DFT results

V2H in I41/amd, geometry optimized at the r²SCAN level by r2SCAN + Boltzmann transport with a constant mean free path (remark: this method missed its lab check) => ordinary weak-field Hall coefficient at 295 K (negative if electron-like) (field along a) 1.54 ×10⁻¹⁰ m³/C, ordinary weak-field Hall coefficient at 295 K (negative if electron-like) (field along c) 1.44 ×10⁻¹⁰ m³/C, ordinary weak-field Hall coefficient at 295 K (negative if electron-like) (averaged over directions) 1.51 ×10⁻¹⁰ m³/C
Sn3Sr5 in I4/mcm, geometry optimized at the r²SCAN level by LAK + Boltzmann transport with a constant relaxation time (remark: the same calculation in r2SCAN missed its lab check on Hall coefficients for a constant mean free path; the structure isn't fully relaxed; its Fermi surface is small, so slight doping could change this greatly; a component's sign depends on the scattering that is assumed) => ordinary weak-field Hall coefficient at 295 K (negative if electron-like) (field along a) -646 ×10⁻¹⁰ m³/C, ordinary weak-field Hall coefficient at 295 K (negative if electron-like) (field along c) -457 ×10⁻¹⁰ m³/C, ordinary weak-field Hall coefficient at 295 K (negative if electron-like) (averaged over directions) -583 ×10⁻¹⁰ m³/C
ScGe in Cmcm, cell edges c, a, b in order of increasing length by r2SCAN + Boltzmann transport with electron-phonon scattering (remark: this method missed its lab check on Hall coefficients for a constant mean free path; so anisotropic that a polycrystal's value can lie far from the mean) => ordinary weak-field Hall coefficient at 295 K (negative if electron-like) (field along a) -0.525 ×10⁻¹⁰ m³/C, ordinary weak-field Hall coefficient at 295 K (negative if electron-like) (field along b) 4.67 ×10⁻¹⁰ m³/C, ordinary weak-field Hall coefficient at 295 K (negative if electron-like) (field along c) 10.7 ×10⁻¹⁰ m³/C, ordinary weak-field Hall coefficient at 295 K (negative if electron-like) (averaged over directions) 4.96 ×10⁻¹⁰ m³/C, phonon-limited Hall mobility at 295 K (from the means over directions) 23 cm²/(V s)
BaTl2 in P63/mmc, r2SCAN structure by LAK + Boltzmann transport with a constant relaxation time (remark: the same calculation in r2SCAN missed its lab check on Hall coefficients for a constant mean free path; the mean Hall coefficient's sign depends on the scattering that is assumed) => ordinary weak-field Hall coefficient at 295 K (negative if electron-like) (field along a) -6.42 ×10⁻¹⁰ m³/C, ordinary weak-field Hall coefficient at 295 K (negative if electron-like) (field along c) -60.5 ×10⁻¹⁰ m³/C, ordinary weak-field Hall coefficient at 295 K (negative if electron-like) (averaged over directions) -24.5 ×10⁻¹⁰ m³/C
Ru2SrAs2 in I4/mmm, geometry optimized at the r²SCAN level by HSE06 + Boltzmann transport with a constant mean free path (remark: the same calculation in r2SCAN missed its lab check; the mean Hall coefficient's sign depends on the scattering that is assumed) => ordinary weak-field Hall coefficient at 295 K (negative if electron-like) (field along a) 4.57 ×10⁻¹⁰ m³/C, ordinary weak-field Hall coefficient at 295 K (negative if electron-like) (field along c) -11.3 ×10⁻¹⁰ m³/C, ordinary weak-field Hall coefficient at 295 K (negative if electron-like) (averaged over directions) -0.730 ×10⁻¹⁰ m³/C
SnGa5Ba5 in P-6m2, geometry optimized at the r²SCAN level by r2SCAN with spin–orbit coupling + Boltzmann transport with a constant relaxation time (remark: the same calculation in r2SCAN missed its lab check on Hall coefficients for a constant mean free path; may not be converged) => ordinary weak-field Hall coefficient at 295 K (negative if electron-like) (field along a) 8.40 ×10⁻¹⁰ m³/C, ordinary weak-field Hall coefficient at 295 K (negative if electron-like) (field along c) -11.2 ×10⁻¹⁰ m³/C, ordinary weak-field Hall coefficient at 295 K (negative if electron-like) (averaged over directions) 1.87 ×10⁻¹⁰ m³/C
BaTl4 in C2/m, r2SCAN structure, axes b < c < a by LAK + Boltzmann transport with a constant relaxation time (remark: the same calculation in r2SCAN missed its lab check on Hall coefficients for a constant mean free path) => ordinary weak-field Hall coefficient at 295 K (negative if electron-like) (averaged over directions) 1.71 ×10⁻¹⁰ m³/C
Ni5Sb2 in C2/m, r2SCAN-relaxed structure, b < c < a by r2SCAN with spin–orbit coupling + Boltzmann transport with a constant relaxation time (remark: the same calculation in r2SCAN missed its lab check on Hall coefficients for a constant mean free path; the mean Hall coefficient's sign depends on the scattering that is assumed) => ordinary weak-field Hall coefficient at 295 K (negative if electron-like) (averaged over directions) 0.476 ×10⁻¹⁰ m³/C
LaPdSb in P63/mmc, r2SCAN structure by HSE06 + Boltzmann transport with a constant mean free path (remark: the same calculation in r2SCAN missed its lab check; without dispersion, so weakly bound layers or chains may lie too far apart; its Fermi surface is small, so slight doping could change this greatly; so anisotropic that a polycrystal's value can lie far from the mean) => ordinary weak-field Hall coefficient at 295 K (negative if electron-like) (field along a) 8.71 ×10⁻¹⁰ m³/C, ordinary weak-field Hall coefficient at 295 K (negative if electron-like) (field along c) 4.51 ×10⁻¹⁰ m³/C, ordinary weak-field Hall coefficient at 295 K (negative if electron-like) (averaged over directions) 7.30 ×10⁻¹⁰ m³/C
gamma-Nb4N3, geometry optimized at the r²SCAN level by HSE06 + Boltzmann transport with a constant mean free path (remark: the same calculation in r2SCAN missed its lab check; a component's sign depends on the scattering that is assumed) => ordinary weak-field Hall coefficient at 295 K (negative if electron-like) (field along a) 0.359 ×10⁻¹⁰ m³/C, ordinary weak-field Hall coefficient at 295 K (negative if electron-like) (field along c) -0.234 ×10⁻¹⁰ m³/C, ordinary weak-field Hall coefficient at 295 K (negative if electron-like) (averaged over directions) 0.162 ×10⁻¹⁰ m³/C
In2AuNa in Cmcm, DFT-r2SCAN optimised structure, a0 < c0 < b0 by r2SCAN + Boltzmann transport with a constant relaxation time (remark: this method missed its lab check on Hall coefficients for a constant mean free path; the mean Hall coefficient's sign depends on the scattering that is assumed) => ordinary weak-field Hall coefficient at 295 K (negative if electron-like) (field along a) -2.73 ×10⁻¹⁰ m³/C, ordinary weak-field Hall coefficient at 295 K (negative if electron-like) (field along b) -0.359 ×10⁻¹⁰ m³/C, ordinary weak-field Hall coefficient at 295 K (negative if electron-like) (field along c) 2.26 ×10⁻¹⁰ m³/C, ordinary weak-field Hall coefficient at 295 K (negative if electron-like) (averaged over directions) -0.275 ×10⁻¹⁰ m³/C
cubic Laves phase PbAu2, geometry optimized at the r²SCAN level by r2SCAN + Boltzmann transport with a constant relaxation time (remark: this method missed its lab check on Hall coefficients for a constant mean free path) => ordinary weak-field Hall coefficient at 295 K (negative if electron-like) -27.8 ×10⁻¹⁰ m³/C
NiLuP in P63/mmc, geometry optimized at the r²SCAN level by r2SCAN + Boltzmann transport with a constant mean free path (remark: this method missed its lab check) => ordinary weak-field Hall coefficient at 295 K (negative if electron-like) (field along a) -2.21 ×10⁻¹⁰ m³/C, ordinary weak-field Hall coefficient at 295 K (negative if electron-like) (field along c) 8.36 ×10⁻¹⁰ m³/C, ordinary weak-field Hall coefficient at 295 K (negative if electron-like) (averaged over directions) 1.31 ×10⁻¹⁰ m³/C
Mo5Ge3 in I4/mcm, geometry optimized at the r²SCAN level by LAK + Boltzmann transport with a constant relaxation time (remark: the same calculation in r2SCAN missed its lab check on Hall coefficients for a constant mean free path) => ordinary weak-field Hall coefficient at 295 K (negative if electron-like) (field along a) -3.52 ×10⁻¹⁰ m³/C, ordinary weak-field Hall coefficient at 295 K (negative if electron-like) (field along c) 3.08 ×10⁻¹⁰ m³/C, ordinary weak-field Hall coefficient at 295 K (negative if electron-like) (averaged over directions) -1.32 ×10⁻¹⁰ m³/C
Pt2Al in Pmma, r2SCAN structure, axes b < c < a by r2SCAN with spin–orbit coupling + Boltzmann transport with a constant relaxation time (remark: the same calculation in r2SCAN missed its lab check on Hall coefficients for a constant mean free path; the mean Hall coefficient's sign depends on the scattering that is assumed) => ordinary weak-field Hall coefficient at 295 K (negative if electron-like) (field along a) -4.53 ×10⁻¹⁰ m³/C, ordinary weak-field Hall coefficient at 295 K (negative if electron-like) (field along b) -10.9 ×10⁻¹⁰ m³/C, ordinary weak-field Hall coefficient at 295 K (negative if electron-like) (field along c) 9.12 ×10⁻¹⁰ m³/C, ordinary weak-field Hall coefficient at 295 K (negative if electron-like) (averaged over directions) -2.10 ×10⁻¹⁰ m³/C
Sc2Ir5SiB2 in P4/mbm, r2SCAN structure by LAK + Boltzmann transport with a constant mean free path (remark: the same calculation in r2SCAN missed its lab check; so anisotropic that a polycrystal's value can lie far from the mean) => ordinary weak-field Hall coefficient at 295 K (negative if electron-like) (field along a) -2.92 ×10⁻¹⁰ m³/C, ordinary weak-field Hall coefficient at 295 K (negative if electron-like) (field along c) -12.9 ×10⁻¹⁰ m³/C, ordinary weak-field Hall coefficient at 295 K (negative if electron-like) (averaged over directions) -6.24 ×10⁻¹⁰ m³/C
NiMo3B3 in Cmcm, relaxed using the r2SCAN functional, a the shortest axis and c the longest by r2SCAN + Boltzmann transport with a constant mean free path (remark: this method missed its lab check) => ordinary weak-field Hall coefficient at 295 K (negative if electron-like) (field along a) -2.80 ×10⁻¹⁰ m³/C, ordinary weak-field Hall coefficient at 295 K (negative if electron-like) (field along b) -0.800 ×10⁻¹⁰ m³/C, ordinary weak-field Hall coefficient at 295 K (negative if electron-like) (field along c) -3.48 ×10⁻¹⁰ m³/C, ordinary weak-field Hall coefficient at 295 K (negative if electron-like) (averaged over directions) -2.36 ×10⁻¹⁰ m³/C
rock-salt TaC in Fm-3m, r2SCAN structure by HSE06 + Boltzmann transport with a constant relaxation time (remark: the same calculation in r2SCAN missed its lab check on Hall coefficients for a constant mean free path) => ordinary weak-field Hall coefficient at 295 K (negative if electron-like) -1.05 ×10⁻¹⁰ m³/C
Bi5MgLa3 in P63/mcm, geometry optimized at the r²SCAN level by r2SCAN with spin–orbit coupling + Boltzmann transport with a constant mean free path (remark: the same calculation in r2SCAN missed its lab check; without dispersion, so weakly bound layers or chains may lie too far apart; a component's sign depends on the scattering that is assumed) => ordinary weak-field Hall coefficient at 295 K (negative if electron-like) (field along a) -2.01 ×10⁻¹⁰ m³/C, ordinary weak-field Hall coefficient at 295 K (negative if electron-like) (field along c) 7.26 ×10⁻¹⁰ m³/C, ordinary weak-field Hall coefficient at 295 K (negative if electron-like) (averaged over directions) 1.08 ×10⁻¹⁰ m³/C
Hg4Pt in Im-3m, geometry optimized at the r²SCAN level by r2SCAN + Boltzmann transport with a constant mean free path (remark: this method missed its lab check) => ordinary weak-field Hall coefficient at 295 K (negative if electron-like) 15.9 ×10⁻¹⁰ m³/C
Al3Hf4 in P6/mmm, geometry optimized at the r²SCAN level by PBEsol + Boltzmann transport with a constant relaxation time (remark: the same calculation in r2SCAN missed its lab check on Hall coefficients for a constant mean free path; the mean Hall coefficient's sign depends on the scattering that is assumed; so anisotropic that a polycrystal's value can lie far from the mean) => ordinary weak-field Hall coefficient at 295 K (negative if electron-like) (field along a) 2.62 ×10⁻¹⁰ m³/C, ordinary weak-field Hall coefficient at 295 K (negative if electron-like) (field along c) 1.82 ×10⁻¹⁰ m³/C, ordinary weak-field Hall coefficient at 295 K (negative if electron-like) (averaged over directions) 2.35 ×10⁻¹⁰ m³/C
Rh3Li2B2 in Pbam, r2SCAN-optimized geometry with lattice parameters c < a < b by HSE06 + Boltzmann transport with a constant relaxation time (remark: the same calculation in r2SCAN missed its lab check on Hall coefficients for a constant mean free path; the mean Hall coefficient's sign depends on the scattering that is assumed) => ordinary weak-field Hall coefficient at 295 K (negative if electron-like) (field along a) 6.74 ×10⁻¹⁰ m³/C, ordinary weak-field Hall coefficient at 295 K (negative if electron-like) (field along b) 4.83 ×10⁻¹⁰ m³/C, ordinary weak-field Hall coefficient at 295 K (negative if electron-like) (field along c) -11.4 ×10⁻¹⁰ m³/C, ordinary weak-field Hall coefficient at 295 K (negative if electron-like) (averaged over directions) 0.058 ×10⁻¹⁰ m³/C
Pt3Nb in Pmmn, a < c < b by r2SCAN + Boltzmann transport with electron-phonon scattering (remark: this method missed its lab check on Hall coefficients for a constant mean free path; so anisotropic that a polycrystal's value can lie far from the mean) => ordinary weak-field Hall coefficient at 295 K (negative if electron-like) (field along a) 12.1 ×10⁻¹⁰ m³/C, ordinary weak-field Hall coefficient at 295 K (negative if electron-like) (field along b) 9.43 ×10⁻¹⁰ m³/C, ordinary weak-field Hall coefficient at 295 K (negative if electron-like) (field along c) 5.92 ×10⁻¹⁰ m³/C, ordinary weak-field Hall coefficient at 295 K (negative if electron-like) (averaged over directions) 9.14 ×10⁻¹⁰ m³/C, phonon-limited Hall mobility at 295 K (from the means over directions) 25 cm²/(V s)
Ta3S2 in Aem2, r2SCAN-optimized geometry with lattice parameters c < a < b by PBEsol + Boltzmann transport with a constant relaxation time (remark: the same calculation in r2SCAN missed its lab check on Hall coefficients for a constant mean free path; its Fermi surface is small, so slight doping could change this greatly; so anisotropic that a polycrystal's value can lie far from the mean) => ordinary weak-field Hall coefficient at 295 K (negative if electron-like) (field along a) 114 ×10⁻¹⁰ m³/C, ordinary weak-field Hall coefficient at 295 K (negative if electron-like) (field along b) -55.2 ×10⁻¹⁰ m³/C, ordinary weak-field Hall coefficient at 295 K (negative if electron-like) (field along c) -217 ×10⁻¹⁰ m³/C, ordinary weak-field Hall coefficient at 295 K (negative if electron-like) (averaged over directions) -52.6 ×10⁻¹⁰ m³/C